Simulation summary

Sr2Cu3InSn4 in P-4m2 was studied in DFT (r2SCAN), where its principal EFG component Vzz at the Sr site equals 2.64 ×10²¹ V/m², its strontium electric field gradient (EFG) asymmetry parameter equals 0.51, its Sr quadrupolar coupling constant CQ (absolute value) equals 19.5 MHz, its Sr NQR frequency ν_NQR (highest line) equals 3.17 MHz, its principal EFG component Vzz at the In site equals -6.02 ×10²¹ V/m² and its indium electric field gradient (EFG) asymmetry parameter equals 0.00.